As2 Ga3 In3 Sb4 (P3m1, trigonal), neutral indium self-interstitial (In_i), 36-atom supercell, elemental reference states | PET-OMat-S+D3(BJ) (machine-learned potential) | defect formation energy 1.24 eV
Ba3 Na1 O9 Ru2 (P-3m1, trigonal), neutral interstitial carbon atom (C_i), 30-atom supercell, elemental reference states | rev-vdW-DF2 (remark: doubtful: it includes the strain energy of another functional's geometry) | defect formation energy 2.28 eV
Nb2 Pd9 Sb1 (P4/mmm, tetragonal), neutral niobium vacancy (V_Nb), 24-atom supercell, elemental reference states | MS-PBEl (remark: doubtful: it includes the strain energy of another functional's geometry) | defect formation energy 1.74 eV
B1 Ge2 Mn6 (P-62m, hexagonal), neutral manganese vacancy (V_Mn) (13-fold site), 27-atom supercell, elemental reference states | r2SCAN+rVV10 (remark: doubtful: it includes the strain energy of another functional's geometry) | defect formation energy 1.59 eV